Simulation summary

According to DFT-HSE06, Ba3SiS3O2 in Cmm2 has an absorption edge at α = 10 μm⁻¹ of 4.418 eV, a power reflection coefficient at 589 nm of 11.55 %, a refractive index n (λ = 589 nm) of 2.029, an extinction coefficient κ (λ = 589 nm) of 0.000, a refractive index n (λ = 193 nm) of 2.308 and an extinction coefficient κ (λ = 193 nm) of 0.671. According to DFT-PBEsol, a neutral gold vacancy (next to 1 Au and 2 Ge) in Ba₂Au₃Ge in Pmm2, orthorhombic (24-atom supercell, referenced to the pure elements) has a ΔEf of 1.23 eV. At the DFT-r2SCAN level, the (100) surface plane of Y₅PdTe₄ in I4/m, tetragonal (9.5 Å thick film) shows a work function of 2.96 eV. At the DFT-r2SCAN level, a bromine substitutional on fluorine (site 1 of 2) in AgTaF₆ (silver hexafluorotantalate) in P4₂/mcm, tetragonal (on 1 of 24 sublattice sites) shows a ΔE_sub of 2.75 eV. At the r2SCAN+D3(BJ) level, an atomically thin sheet of Sb₂Te₅ in C2/m, monoclinic (thickness of 2 layers) shows a cleavage energy of 0.24 J m⁻². At the rev-vdW-DF2 level, the (100) surface plane of dirhodium trioxide(II) (14.5 Å thick film) (remark: doubtful: it includes the strain energy of another functional's geometry) shows a surface energy per unit area of 1.78 J m⁻². According to DFT-r2SCAN, a zinc substitutional on cadmium in ordered Cd₀.₂₅Hg₀.₇₅S in Pmn2₁, orthorhombic (on 1 of 4 sublattice sites) has a calculated largest energy gap near the Fermi level of 0.301 eV and a calculated E_gap (HOMO-LUMO) of 0.301 eV. According to DFT-PBEsol, CaIn2Ga2 in I4/mmm (remark: without LO-TO splitting) has a highest optical phonon frequency at Γ of 248 cm⁻¹. At the DFT-r2SCAN level, ordered ZrIn₀.₅Al₀.₅ in I4̄m2, tetragonal shows a mean density of states in a window of roughly ±0.4 eV centred on EF of 0.571 states/eV per atom. According to DFT-HSE06, the (101) surface plane of Hf₄MoGe₃ in I4/mcm, tetragonal (9.3 Å thick film) has a work function of 3.83 eV. At the DFT-PBEsol level, Heusler MnRu₂Ga (remark: not the ground state) shows an enthalpy of formation of -0.23 eV atom⁻¹. At the PET-OMAD-S (machine-learned potential) level, a neutral lithium-on-bismuth antisite in LiSn₂BiSe₄ in P2/m, monoclinic (32-atom supercell, referenced to the pure elements) shows a ΔEf of -1.21 eV.